Within r2SCAN meta-GGA, LaAuGa [Imm2] is found to have a mass per unit volume of 9.67 g/cm^3, an E_compound − E_competing phases of -35 meV atom⁻¹, a cohesive energy of 4.30 eV per atom and a density of states at the Fermi level of 0.42 per eV per atom. triclinic Mn2OF2 [P-1] was studied in r2SCAN+U, where its mass per unit volume equals 4.15 g/cm^3 and its E_compound − E_competing phases equals 82 meV atom⁻¹. As measured, Mn5O8 (monoclinic, C2/m) has a density of 4.85 g/cm³ (293 K). Within r2SCAN+U, rhombohedral Mn5O8 [R-3m] is found to have a mass per unit volume of 4.32 g/cm^3 and an E_compound − E_competing phases of 99 meV atom⁻¹. In experiments on SnSe (Pnma), the cohesive energy is 619 kJ/mol (heats of formation). In experiments on SnSe (orthorhombic distorted rock salt, Pnma), the density is 6.18 g/cm³ (300 K). Within r2SCAN meta-GGA, tetragonal SnSe [I41/amd] is found to have a mass per unit volume of 5.99 g/cm^3, an E_compound − E_competing phases of 25 meV atom⁻¹ and a cohesive energy of 3.32 eV per atom. orthorhombic InOBr [Pmmn] was studied in vdW-DF3-opt2, where its mass per unit volume equals 5.43 g/cm^3 and its E_compound − E_competing phases equals -1 meV atom⁻¹. Within r2SCAN+U, monoclinic Li2FeSiO4 [P21/m] is found to have a mass per unit volume of 3.27 g/cm^3 and an E_compound − E_competing phases of 109 meV atom⁻¹. Experimentally, Mg3N2 (Ia-3) has a cohesive energy of 3.8124 eV per atom (0 K). Experimentally, Mg3N2 (body-centred cubic, Ia-3) has a density of 2.71 g/cm³. Within r2SCAN meta-GGA, hexagonal Mg3N2 [P63/mmc] is found to have a mass per unit volume of 2.68 g/cm^3 and a cohesive energy of 3.80 eV per atom. hexagonal WMnP2 [P63/mmc] was studied in r2SCAN meta-GGA, where its mass per unit volume equals 8.94 g/cm^3, its E_compound − E_competing phases equals -23 meV atom⁻¹, its cohesive energy equals 5.01 eV per atom and its density of states at the Fermi level equals 0.43 per eV per atom. MoCoBe [Cmcm] was studied in r2SCAN meta-GGA, where its mass per unit volume equals 8.06 g/cm^3, its cohesive energy equals 4.86 eV per atom and its density of states at the Fermi level equals 0.65 per eV per atom. Within r2SCAN+U, orthorhombic TlMn2OF7 [Imm2] is found to have a mass per unit volume of 5.22 g/cm^3 and an E_compound − E_competing phases of 63 meV atom⁻¹. rhombohedral Gd2Rh6B [R3m] was studied in r2SCAN meta-GGA, where its mass per unit volume equals 10.88 g/cm^3, its E_compound − E_competing phases equals 86 meV atom⁻¹, its cohesive energy equals 5.83 eV per atom and its density of states at the Fermi level equals 0.73 per eV per atom. Within r2SCAN+rVV10, Pb5S4Br2 [C2/m] is found to have a mass per unit volume of 6.79 g/cm^3, an E_compound − E_competing phases of 28 meV atom⁻¹ and a cohesive energy of 3.55 eV per atom. Within DFT (PBE), tetragonal Rb2NiO2 [I4/mmm] is found to have a mass per unit volume of 3.66 g/cm^3, an E_compound − E_competing phases of -49 meV atom⁻¹ and a cohesive energy of 3.64 eV per atom. Within r2SCAN+rVV10, monoclinic CsSbO2 [C2/c] is found to have a mass per unit volume of 5.16 g/cm^3 and a cohesive energy of 4.00 eV per atom. triclinic Na2Mn(SO4)F2 [P-1] was studied in r2SCAN meta-GGA, where its mass per unit volume equals 3.09 g/cm^3 and its cohesive energy equals 4.38 eV per atom. Within r2SCAN meta-GGA, Ba2AgAuBi2 [P-6m2] is found to have a mass per unit volume of 8.30 g/cm^3, an E_compound − E_competing phases of 1 meV atom⁻¹, a cohesive energy of 3.35 eV per atom and a density of states at the Fermi level of 0.033 per eV per atom. Within r2SCAN meta-GGA, CrMnB8 [P2/m] is found to have a mass per unit volume of 4.43 g/cm^3, an E_compound − E_competing phases of 0 meV atom⁻¹, a cohesive energy of 5.88 eV per atom and a density of states at the Fermi level of 0.09 per eV per atom. Within r2SCAN meta-GGA, rhombohedral Li2CoAlO4 [R-3m] is found to have a mass per unit volume of 4.27 g/cm^3, an E_compound − E_competing phases of 1 meV atom⁻¹ and a cohesive energy of 5.21 eV per atom. CaUIr2 [R-3m] was studied in DFT (PBE), where its mass per unit volume equals 12.36 g/cm^3, its E_compound − E_competing phases equals 103 meV atom⁻¹, its cohesive energy equals 6.10 eV per atom and its density of states at the Fermi level equals 1.39 per eV per atom. monoclinic NaErO2 [C2/c] was studied in r2SCAN meta-GGA, where its mass per unit volume equals 7.04 g/cm^3 and its E_compound − E_competing phases equals -133 meV atom⁻¹. When Co3V2O8 (Cmce) is measured, the density is 4500 kg/m³. rhombohedral Co3V2O8 [R-3m] was studied in PBE+U, where its mass per unit volume equals 4.55 g/cm^3. Ba2PtN2 [I4/mmm] was studied in r2SCAN meta-GGA, where its mass per unit volume equals 7.35 g/cm^3, its E_compound − E_competing phases equals 76 meV atom⁻¹ and its cohesive energy equals 4.55 eV per atom. Within r2SCAN meta-GGA, rhombohedral ScCrS3 [R-3] is found to have a mass per unit volume of 3.36 g/cm^3, an E_compound − E_competing phases of 57 meV atom⁻¹ and a cohesive energy of 4.84 eV per atom. Within r2SCAN meta-GGA, Sr6La2NiC [P-3m1] (no spin) is found to have a mass per unit volume of 3.54 g/cm^3, a cohesive energy of 3.12 eV per atom and a density of states at the Fermi level of 0.905 per eV per atom. orthorhombic SrPtSn [Pnma] was studied in DFT (PBE), where its mass per unit volume equals 8.92 g/cm^3, its E_compound − E_competing phases equals -99 meV atom⁻¹, its cohesive energy equals 4.29 eV per atom and its density of states at the Fermi level equals 0.42 per eV per atom. Experimentally, Fe3S4 (Fd-3m) has a density of 4.079 g/cm³ (300 K). Within r2SCAN+rVV10, monoclinic Fe3S4 [C2/m] is found to have a mass per unit volume of 4.01 g/cm^3, an E_compound − E_competing phases of 103 meV atom⁻¹, a cohesive energy of 4.32 eV per atom and a density of states at the Fermi level of 0.37 per eV per atom. When FeP2 (Pnnm) is measured, the density is 5.12 g/cm³ (X-ray). marcasite-type FeP2 [Pnnm] was studied in r2SCAN meta-GGA, where its mass per unit volume equals 5.19 g/cm^3, its E_compound − E_competing phases equals -38 meV atom⁻¹ and its cohesive energy equals 4.25 eV per atom. TiMnPt [P21/m] was studied in r2SCAN meta-GGA, where its mass per unit volume equals 10.65 g/cm^3, its E_compound − E_competing phases equals 76 meV atom⁻¹, its cohesive energy equals 5.16 eV per atom and its density of states at the Fermi level equals 0.55 per eV per atom. Within r2SCAN+rVV10, rhombohedral Sr2TeI2 [R-3m] is found to have a mass per unit volume of 4.42 g/cm^3, an E_compound − E_competing phases of 9 meV atom⁻¹ and a cohesive energy of 3.83 eV per atom. hexagonal BaPtO3 [P63mc] was studied in r2SCAN meta-GGA, where its mass per unit volume equals 8.07 g/cm^3, its E_compound − E_competing phases equals -55 meV atom⁻¹ and its cohesive energy equals 4.96 eV per atom. When KMnCl3 (tetragonal perovskite) is measured, the density is 2.67 g/cm³ (flotation in toluene). Within r2SCAN+U+rVV10, KMnCl3 [Pnma] is found to have a mass per unit volume of 2.73 g/cm^3 and an E_compound − E_competing phases of 7 meV atom⁻¹. Within r2SCAN meta-GGA, monoclinic NaAgO2 [C2/c] is found to have a mass per unit volume of 5.44 g/cm^3 and an E_compound − E_competing phases of 60 meV atom⁻¹.